formula & symmetry & theory & result \\
\hline
NaSb2F7·H2O & P21/c & r2SCAN & EFG tensor eigenvalue V$_{zz}$ for Na 0.53 ×10²¹ V/m²; asymmetry parameter of the electric field gradient at Na 0.97; magnitude of the Na quadrupole coupling constant 1.32 MHz; highest Na NQR frequency 0.757 MHz; EFG tensor eigenvalue V$_{zz}$ for O -12.0 ×10²¹ V/m²; asymmetry parameter of the electric field gradient at O 0.92 \\
K$_{2}$CuSbCl$_{6}$ & P1 & r2SCAN+rVV10 & heat of formation -1.48 eV atom⁻¹ \\
RbPu$_{3}$O$_{9}$ (rubidium plutonium oxide) & P$\bar{1}$ & r2SCAN+U & mean net atomic charge of Rb from Bader analysis 0.93 e; mean net atomic charge of Pu from Bader analysis 2.70 e; mean net atomic charge of O from Bader analysis -1.00 e \\
Ta-Nb-Mn compound Ta$_{2}$NbMn & P4/mmm & r2SCAN & mean Bader atomic volume of tantalum 16.7 Å^3; mean Bader atomic volume of niobium 16.5 Å^3; mean Bader atomic volume of manganese 14.5 Å^3 \\
MgRh3Zn2 & P4/mmm & r2SCAN & DOS(E$_{F}$) 0.48 per eV per atom \\
SrTmInBr$_{6}$ (strontium thulium indium bromide) & P$\bar{3}$1c & r2SCAN+rVV10 & electron effective mass m$_{n}$* (density of states) 2.5 m_0; effective density of states in the conduction band at 300 K 9.9e+19 cm^-3; energy distance from the lowest conduction band to the next 0.07 eV; hole effective mass 0.76 m_0; hole DOS effective mass 0.72 m_0; effective valence band density of states (300 K) 1.5e+19 cm^-3 \\
Ba8BiP4 & C2/m & r2SCAN+rVV10 & Ba–P nearest-neighbor distance 3.08 Å; Ba–Bi nearest-neighbor distance 3.55 Å \\
K$_{2}$(PF$_{6}$)Br & C2/m & r2SCAN & effective mass of electrons along the crystallographic b axis 0.48 m_0; electron m* at 2° relative to the a axis 0.50 m_0; m$_{e}$* (2° from c*) 0.65 m_0 \\
NaFeAlH6 & P312 & r2SCAN & elastic stiffness constant C$_{11}$ 151 GPa; elastic stiffness constant C$_{12}$ 46.9 GPa; elastic stiffness constant C$_{13}$ 18.5 GPa; elastic stiffness constant C$_{33}$ 57.0 GPa; elastic stiffness constant C$_{44}$ 13.7 GPa; elastic stiffness constant C$_{15}$ 6.0 GPa \\
Li$_{5}$TlO$_{4}$ (lithium thallium oxide) & P4$_{2}$/nmc & r2SCAN & elastic stiffness constant C$_{11}$ 145 GPa; elastic stiffness constant C$_{12}$ 52.4 GPa; elastic stiffness constant C$_{13}$ 55.3 GPa; elastic stiffness constant C$_{33}$ 147 GPa; elastic stiffness constant C$_{44}$ 55.7 GPa; elastic stiffness constant C$_{66}$ 40.4 GPa \\
RbPrHgSe$_{3}$ (rubidium praseodymium mercury selenide) & Cmcm & r2SCAN+rVV10 & m$_{h}$* (∥ a) 0.43 m_0; effective hole mass parallel to b 1.6 m_0; m$_{h}$* along c 2.1 m_0 \\
La$_{3}$ScSi$_{2}$ (lanthanum scandium silicide) & Immm & r2SCAN & Sc–Si nearest-neighbor distance 3.01 Å; La–Si nearest-neighbor distance 3.13 Å \\
BaNi2Sn & R-3m & r2SCAN & mean net atomic charge of Ba from Bader analysis 1.21 e; mean net atomic charge of Ni from Bader analysis -0.47 e; mean net atomic charge of Sn from Bader analysis -0.26 e \\
Sr-Ir-Zn compound Sr$_{5}$Ir$_{2}$Zn$_{5}$ & C2/m & r2SCAN & density of states at the Fermi energy including spin-orbit interaction 0.51 per eV per atom \\
Mg$_{2}$TaPt$_{3}$Sb$_{3}$ (magnesium tantalum platinum antimonide) & Cc & r2SCAN shifted to the HSE06 gap & calculated energy difference ΔE (absorption onset minus band gap) 0.12 eV; E$_{onset}$ (direct absorption, α = 10/μm) 1.15 eV; direct-transition absorption coefficient α(589 nm) 31 per μm; limiting efficiency of a 0.5-micrometre-thick solar cell based on the direct absorption spectrum 11.3 % \\
La$_{2}$ZnSi$_{2}$ (lanthanum zinc silicide) & C2/m & HSE06 & calculated electronic band gap 0.00 eV \\